Simulation summary

hexagonal Ga2Au3Ba (space group P6/mmm), In_Au defect, 1 in 18 by HSE => substitution energy E_sub 0.29 eV